Simulation summary

compound & space group & system & method & remark & calculated minimum direct band gap [eV] & experiment \\
\hline
trigonal ordered Mg$_{0.75}$Zn$_{0.25}$O & P3m1 & - & HSE06 & - & 3.857 & - \\
rhombohedral Ge1 Sb1 Se3 & R$\bar{3}$ & [1$\bar{1}$00] axis strained uniaxially by -0.5% & sX-LDA & - & 0.383 & - \\
rhombohedral Br6 Ge1 K2 Pb1 & R3 & at p = 3 GPa & rVV10 & - & 1.940 & - \\
HfAuIn & F-43m & -1% biaxial strain in the (001) plane & HSE06 & - & 1.127 & - \\
tetragonal Cd2 Si1 Te4 & I$\bar{4}$2m & - & LDA & - & 1.598 & - \\
triclinic C1 F5 N1 S2 & P$\bar{1}$ & at p = 4 GPa & PBE0 & - & 5.076 & - \\
chalcopyrite MgGeAs$_2$ & - & at p = 2 GPa & GW (G₀W₀@HSE06) & - & 1.967 & - \\
monoclinic As3 Be2 P1 Si2 & C2 & - & PBEsol & - & 0.886 & - \\
monoclinic Al1 Sc1 Te3 & P2$_1$/m & - & SCAN0 & - & 2.563 & - \\
LiNbO3-type ZnSnO$_3$ & - & +3% isotropic strain within the (11$\bar{2}$0) plane & HSE06 & - & 2.726 & unstrained ZnSnO3 (R3c): band gap = 3.4 eV \\
tetragonal Al1 In5 N6 & P$\bar{4}$m2 & - & LDA & doubtful: the gap is so narrow that the bands may be crossed or inverted & 0.077 & - \\
Cu2CdSiSe2Te2 & Fmm2 & - & r2SCANh & - & 1.129 & - \\
trigonal Ag1 Cd1 La1 Sb2 & P3m1 & - & DD-r2SCANH & - & 1.068 & - \\
monoclinic C1 N2 Na2 & C2/m & - & HSE06 & - & 4.421 & - \\
trigonal Be1 Hg3 Mg2 Te6 & P3m1 & same cell size and shape as Mg$_2$BeCd$_3$Te$_6$ & r2SCAN+SOC & doubtful: the gap is so narrow that the bands may be crossed or inverted & 0.137 & - \\
BaLa2TiO6 & R3 & - & HSE06 & - & 5.116 & - \\